Computed values

crystal & space group & case & method & remark & result \\
\hline
orthorhombic Mn$_6$V$_3$NbTa$_2$ & Cmmm, no. 65 & +1% (010) biaxial strain & PBEsol & - & lowest optical phonon at the zone centre (negative if imaginary) 112.0 cm⁻¹ \\
tetragonal CoNbTiSi$_2$ & I$\bar{4}$m2, no. 119 & under 2.5 GPa & r2SCAN & - & lowest optical phonon at the zone centre (negative if imaginary) 93.37 cm⁻¹ \\
In3GaSbAs3 & R3m & - & PET-OMat-S (machine-learned potential) & - & lowest optical phonon at the zone centre (negative if imaginary) 33.62 cm⁻¹ \\
rutile SnO$_2$ & - & ε_[001] = -3%, uniaxial & MACE-MPA-0 (machine-learned potential) & - & lowest optical phonon at the zone centre (negative if imaginary) 108.3 cm⁻¹ \\
monoclinic SnThNa$_2$S$_4$ & P2/m, no. 10 & - & r2SCAN & - & lowest optical phonon at the zone centre (negative if imaginary) 40.20 cm⁻¹ \\
cubic SbRh$_3$ & Pm$\bar{3}$m, no. 221 & - & PBEsol & - & lowest optical phonon at the zone centre (negative if imaginary) 129.1 cm⁻¹ \\
InBNP & P3m1 & - & r2SCAN & - & lowest optical phonon at the zone centre (negative if imaginary) 134.8 cm⁻¹ \\
Cu3Au-type Pt$_3$V & - & - & CHGNet 0.3.0 (machine-learned potential) & - & lowest optical phonon at the zone centre (negative if imaginary) 52.31 cm⁻¹ \\
trigonal Al$_5$InP$_4$As$_2$ & P3m1, no. 156 & - & r2SCAN & - & lowest optical phonon at the zone centre (negative if imaginary) 41.72 cm⁻¹ \\
rhombohedral LiK$_2$Sb & R3m, no. 160 & - & PBEsol & - & lowest optical phonon at the zone centre (negative if imaginary) 89.81 cm⁻¹ \\
rhombohedral Ge$_4$SF$_6$ & R3, no. 146 & under 3 GPa & rVV10 & - & lowest optical phonon at the zone centre (negative if imaginary) 73.55 cm⁻¹ \\
tetragonal SnSi$_5$ & I$\bar{4}$m2, no. 119 & ε_[110] = +2.4%, uniaxial & r2SCAN & - & lowest optical phonon at the zone centre (negative if imaginary) 92.83 cm⁻¹; mean lattice thermal conductivity at 300 K 47.55 W/(m K); lattice thermal conductivity across the c axis at 300 K 56.20 W/(m K); mean lattice thermal conductivity at 300 K with a single isotope of each element 52.06 W/(m K) \\
SnGe & P3m1 & at 3 GPa & r2SCAN & - & lowest optical phonon at the zone centre (negative if imaginary) 34.36 cm⁻¹ \\
L10 PtV & - & +1% (001) biaxial strain & r2SCAN & - & lowest optical phonon at the zone centre (negative if imaginary) 168.3 cm⁻¹ \\
tetragonal Ga$_2$CuRh & I$\bar{4}$m2, no. 119 & - & PET-OMat-S (machine-learned potential) & - & lowest optical phonon at the zone centre (negative if imaginary) 76.47 cm⁻¹ \\
monoclinic Ga$_2$In$_2$Se$_3$Te & Cm, no. 8 & +2% (100) biaxial strain & r2SCAN+D3(BJ) & - & lowest optical phonon at the zone centre (negative if imaginary) 44.19 cm⁻¹ \\
orthorhombic Ni$_4$RhFe & Amm2, no. 38 & - & MACE-MPA-0 (machine-learned potential) & - & lowest optical phonon at the zone centre (negative if imaginary) 132.8 cm⁻¹ \\
trigonal AlGaInN$_3$ & P3m1, no. 156 & under 2.5 GPa & PBEsol & - & lowest optical phonon at the zone centre (negative if imaginary) 90.65 cm⁻¹; mean lattice thermal conductivity at 300 K 67.56 W/(m K); lattice thermal conductivity across the c axis at 300 K 80.64 W/(m K); lattice thermal conductivity along the c axis at 300 K 41.39 W/(m K); mean lattice thermal conductivity at 300 K with a single isotope of each element 69.46 W/(m K) \\
trigonal Zn$_6$SSe$_2$Te$_3$ & P3m1, no. 156 & - & r2SCAN & - & lowest optical phonon at the zone centre (negative if imaginary) 28.68 cm⁻¹; mean lattice thermal conductivity at 300 K 7.441 W/(m K); lattice thermal conductivity across the c axis at 300 K 8.280 W/(m K); mean lattice thermal conductivity at 300 K with a single isotope of each element 7.683 W/(m K) \\
cubic ZnLiP & F$\bar{4}$3m, no. 216 & - & PBEsol & - & lowest optical phonon at the zone centre (negative if imaginary) 236.0 cm⁻¹; mean lattice thermal conductivity at 300 K 10.15 W/(m K); mean lattice thermal conductivity at 300 K with a single isotope of each element 10.38 W/(m K) \\
tetragonal Pd$_3$CaB & P4mm, no. 99 & +4.5% shear deformation between [001] and [110] & HSE12s & - & lowest optical phonon at the zone centre (negative if imaginary) 104.1 cm⁻¹ \\
orthorhombic Ta$_2$TiSb & Ama2, no. 40 & - & PET-OMat-S (machine-learned potential) & - & lowest optical phonon at the zone centre (negative if imaginary) 81.61 cm⁻¹ \\
cubic TlIrTiMg & F$\bar{4}$3m, no. 216 & - & PBEsol & - & lowest optical phonon at the zone centre (negative if imaginary) 127.0 cm⁻¹; birefringence (extraordinary less ordinary index) 0.000 \\
L12 Pt$_3$Fe & Pm$\bar{3}$m, no. 221 & +1.6% (001) biaxial strain & r2SCAN & not the ground state & lowest optical phonon at the zone centre (negative if imaginary) 94.82 cm⁻¹ \\
orthorhombic SnCdO$_3$ & Cmcm, no. 63 & - & HSE06 & - & lowest optical phonon at the zone centre (negative if imaginary) 69.74 cm⁻¹ \\
monoclinic PbSnSr$_2$Si & Pm, no. 6 & - & PBEsol & - & lowest optical phonon at the zone centre (negative if imaginary) 49.96 cm⁻¹ \\
stannite ZnAg$_2$GeSe$_4$ & - & - & r2SCAN & - & lowest optical phonon at the zone centre (negative if imaginary) 35.51 cm⁻¹ \\
ScPd2Ag & P4/mmm & on the lattice of ScPd2Cu & r2SCAN & - & lowest optical phonon at the zone centre (negative if imaginary) 148.7 cm⁻¹; resistivity from phonons at 300 K (in the basal plane) 10.84 μΩ cm; resistivity from phonons at 300 K (along c) 11.33 μΩ cm; electron-phonon coupling constant λ 0.065; electrons' mean free path at 300 K 54.85 nm \\
trigonal In$_2$Ni$_2$Sb & P$\bar{3}$m1, no. 164 & - & HSE06 & - & lowest optical phonon at the zone centre (negative if imaginary) 83.68 cm⁻¹ \\
orthorhombic InBiBa$_2$S$_5$ & Cmc2$_1$, no. 36 & - & PBEsol & - & lowest optical phonon at the zone centre (negative if imaginary) 39.55 cm⁻¹ \\
monoclinic Al$_2$CuPtAg$_2$ & C2, no. 5 & - & PBEsol & - & lowest optical phonon at the zone centre (negative if imaginary) 58.40 cm⁻¹ \\
tetragonal NbFr$_2$SeBr$_5$ & I4mm, no. 107 & - & PET-MAD-S 1.6 (machine-learned potential) & - & lowest optical phonon at the zone centre (negative if imaginary) -48.11 cm⁻¹ \\